Ca4RhIn (space group C2/c); DFT-r2SCAN; colour CIELAB (L*): 79; colour CIELAB (a*): 1; colour CIELAB (b*): 8; colour CIELAB (C*): 8
ScHfZnGa (space group F-43m); DFT-r2SCAN; colour CIELAB (L*): 79; colour CIELAB (a*): 1; colour CIELAB (b*): 5; colour CIELAB (C*): 5
BaMgZn2Ge2 (space group P-3m1); DFT-r2SCAN; colour CIELAB (L*): 77; colour CIELAB (a*): -1; colour CIELAB (b*): -2; colour CIELAB (C*): 2
Ga3Ru4Nb (space group Pmmm, No. 47); DFT-r2SCAN; colour CIELAB (L*): 77; colour CIELAB (a*): 0.00; colour CIELAB (b*): -2; colour CIELAB (C*): 2
MgAg4Ga3 (space group C2/m); DFT-r2SCAN; colour CIELAB (L*): 91; colour CIELAB (a*): 2; colour CIELAB (b*): 3; colour CIELAB (C*): 4
CaPd4InSn2 (space group R-3m); DFT-r2SCAN; colour CIELAB (L*): 73; colour CIELAB (a*): 3; colour CIELAB (b*): 3; colour CIELAB (C*): 4
GaSc6P2Se3 (space group C2/m, No. 12); DFT-r2SCAN; colour CIELAB (L*): 64; colour CIELAB (a*): 4; colour CIELAB (b*): 2; colour CIELAB (C*): 4
GaZn4Ba2Si3 (space group P-4m2, No. 115); DFT-r2SCAN; colour CIELAB (L*): 75; colour CIELAB (a*): 1; colour CIELAB (b*): -6; colour CIELAB (C*): 6
Tl2LaLi (space group Fm-3m, No. 225); DFT-r2SCAN; colour CIELAB (L*): 81; colour CIELAB (a*): 4; colour CIELAB (b*): -2; colour CIELAB (C*): 4
Ag3Pd2Y (space group P6/mmm, No. 191); DFT-r2SCAN; colour CIELAB (L*): 75; colour CIELAB (a*): 5; colour CIELAB (b*): 0.00; colour CIELAB (C*): 5
La2RhAg2 (space group C2/m); DFT-r2SCAN; colour CIELAB (L*): 75; colour CIELAB (a*): 2; colour CIELAB (b*): -1; colour CIELAB (C*): 3
Sc3ZrO6 (space group P21/m); DFT-r2SCAN; colour CIELAB (L*): 47; colour CIELAB (a*): -3; colour CIELAB (b*): 18; colour CIELAB (C*): 19
Ca2GaSn4 (space group I4/mmm); DFT-r2SCAN; colour CIELAB (L*): 90; colour CIELAB (a*): 0.00; colour CIELAB (b*): 4; colour CIELAB (C*): 4
RuMgLa2Sr (space group P4/mmm, No. 123); DFT-r2SCAN; colour CIELAB (L*): 78; colour CIELAB (a*): 2; colour CIELAB (b*): 7; colour CIELAB (C*): 7
AlRuZrSc (space group P4mm, No. 99); DFT-r2SCAN; colour CIELAB (L*): 81; colour CIELAB (a*): -2; colour CIELAB (b*): 2; colour CIELAB (C*): 3
Zn3Pt2NiLa3 (space group P-62m, No. 189); DFT-r2SCAN; colour CIELAB (L*): 77; colour CIELAB (a*): 1; colour CIELAB (b*): 4; colour CIELAB (C*): 4
ErZnTl (space group P63/mmc); DFT-r2SCAN; colour CIELAB (L*): 75; colour CIELAB (a*): 6; colour CIELAB (b*): -1; colour CIELAB (C*): 6
Sn9MgCa2 (space group P4/mmm, No. 123); DFT-r2SCAN; colour CIELAB (L*): 94; colour CIELAB (a*): -1; colour CIELAB (b*): 3; colour CIELAB (C*): 3
SnNb2Ti (space group P4/mmm, No. 123); DFT-r2SCAN; colour CIELAB (L*): 81; colour CIELAB (a*): -1; colour CIELAB (b*): 1; colour CIELAB (C*): 2
Ga5Rh6Hf (space group Cmmm, No. 65); DFT-r2SCAN; colour CIELAB (L*): 74; colour CIELAB (a*): 0.00; colour CIELAB (b*): -1; colour CIELAB (C*): 1
CuRh5Y2B2 (space group P4/mbm, No. 127); DFT-r2SCAN; colour CIELAB (L*): 78; colour CIELAB (a*): 2; colour CIELAB (b*): 6; colour CIELAB (C*): 6
Zr6C2NSe3 (space group C2/m, No. 12); DFT-r2SCAN; colour CIELAB (L*): 69; colour CIELAB (a*): 5; colour CIELAB (b*): 3; colour CIELAB (C*): 6
Sr2Zn2In (space group Cmmm); DFT-r2SCAN; colour CIELAB (L*): 76; colour CIELAB (a*): 9; colour CIELAB (b*): -1; colour CIELAB (C*): 9
Ni12Mg2P7 (space group P-3, No. 147); DFT-r2SCAN; colour CIELAB (L*): 76; colour CIELAB (a*): 0.00; colour CIELAB (b*): 7; colour CIELAB (C*): 7
LaZn12 (space group I4/mmm); DFT-r2SCAN; colour CIELAB (L*): 88; colour CIELAB (a*): -2; colour CIELAB (b*): -1; colour CIELAB (C*): 2
Sc3YLa3Se8 (space group R-3m, No. 166); r2SCAN+rVV10; colour CIELAB (L*): 38; colour CIELAB (a*): 13; colour CIELAB (b*): -15; colour CIELAB (C*): 20
Ca3Ge2Si2 (space group C2/m, No. 12); DFT-r2SCAN; colour CIELAB (L*): 70; colour CIELAB (a*): 3; colour CIELAB (b*): -6; colour CIELAB (C*): 6
Ga4AuAg3Ba2 (space group P-4m2, No. 115); DFT-r2SCAN; colour CIELAB (L*): 85; colour CIELAB (a*): 1; colour CIELAB (b*): 5; colour CIELAB (C*): 5
Al2Cr (space group Pnma, No. 62); DFT-r2SCAN; colour CIELAB (L*): 80; colour CIELAB (a*): 2; colour CIELAB (b*): 3; colour CIELAB (C*): 4
AgPt3Sr2As4 (space group P-4m2, No. 115); DFT-r2SCAN; colour CIELAB (L*): 72; colour CIELAB (a*): 8; colour CIELAB (b*): 13; colour CIELAB (C*): 15
BiAlGa (space group P-1, No. 2); DFT-r2SCAN; colour CIELAB (L*): 89; colour CIELAB (a*): 1; colour CIELAB (b*): 0.00; colour CIELAB (C*): 1
Zn4Sc (space group I4/mmm, No. 139); DFT-r2SCAN; colour CIELAB (L*): 76; colour CIELAB (a*): 7; colour CIELAB (b*): 1; colour CIELAB (C*): 7